[r²SCAN with HSE06 band edges] silicon(110) covered by dinickel silicide, with Sc segregated at the interface (remark: this method failed its lab check): electron barrier height = 0.41 eV, hole barrier height = 0.71 eV
[DFT (r2SCAN)] CrB on CdZnTe2(110): interfacial energy = 2.19 J/m2